Formula & Symmetry & Case & Method & Remark & Result & measured \\
\hline
Zr2SSe3 & P-3m1 & P-3m1 order with 12% unlike pairs & GFN1-xTB (tight binding) & doubtful: it relaxed to a cell whose proportions differ from the given one's by over 8% & volume 23.8 Å³/atom & - \\
Al$_3$PAs$_2$ & P3m1, no. 156 & biaxial ε$_∥$ = +0.5%, (0001) plane & PET-MAD-S 1.6 (machine-learned potential) & - & volume 22.3 Å³/atom & - \\
SbBAs$_2$ & P3m1, no. 156 & - & PET-MAD-S 1.6 (machine-learned potential) & doubtful: it includes the strain energy of another functional's geometry & formation energy 0.31 eV/atom & - \\
ordered Ga$_{0.75}$Al$_{0.25}$P & P3m1, no. 156 & -2% uniaxial strain parallel to [0001] & GW (G₀W₀@PBEsol) & - & computed band gap 2.10 eV & - \\
quartz-type AlAsO$_4$ & - & biaxial ε$_∥$ = +2%, (0001) plane & HSE03 & - & computed band gap 5.36 eV & - \\
MgY$_2$NiAu intermetallic & Cmmm, no. 65 & - & PET-OMat-S (machine-learned potential) & - & formation energy -0.59 eV/atom & - \\
lead hafnium oxide PbHfO$_3$ & I4/m, no. 87 & - & r2SCAN & - & electron effective mass 0.41 m_e & - \\
hexagonal La2O3 & P-3m1 & +0.8% biaxial strain in the (0001) plane & HSE06@PBE & - & computed band gap 5.66 eV & unstrained La2O3 (P-3m1): band gap = 6.0 eV (indirect, approximate) \\